## gaseous Ge(Me-amd)2, name: bis(N,N'-dimethylacetamidinato)germanium
ωB97M-V//ωB97X-D3(BJ) results
N 2p share of the orbital emptied by vertical ionization: 31 %
Ge 4p share of the orbital emptied by vertical ionization: 30 %
Ge 4s share of the orbital emptied by vertical ionization: 23 %
C 2p share of the orbital emptied by vertical ionization: 8 %
root-mean-square radius of the orbital emptied by vertical ionization: 2.1 Å

## gaseous GeMe3(NiPr2), name: (diisopropylamino)trimethylgermane
ωB97M-V//ωB97X-D3(BJ) results
N 2p share of the orbital emptied by vertical ionization: 72 %
C 2p share of the orbital emptied by vertical ionization: 19 %
C 2s share of the orbital emptied by vertical ionization: 4 %
root-mean-square radius of the orbital emptied by vertical ionization: 1.7 Å